crystal; system; method; ground-state q_Bader(Ru) [e]; net Bader charge of the core-ionized ruthenium atom, core-hole charge included [e]; range (max − min) of Ru 3d5/2 shifts over like atoms in the initial-state approximation [eV]
bare Ru(0001); "surface Ru atom (bonded to 9 Ru, and to O of the adsorbate; 0.1 Å above the adsorbate-free surface's top heavy atom; one of 3 alike) beside intact adsorbed Hf(OMe)4, coverage 0.99 per nm²"; r2SCAN on r2SCAN+rVV10 geometries; 0.16; -0.13; 0.11